| Compound | Space group | Theory | Result |
|---|---|---|---|
| YCo2Si2 | I4/mmm, tetragonal | DFT (r2SCAN) | modulus of rigidity (G) 109 GPa |
| Fe2RhO3(BO3) | Pm, monoclinic | r2SCAN+U | modulus of rigidity (G) 70 GPa; Young modulus 187 GPa |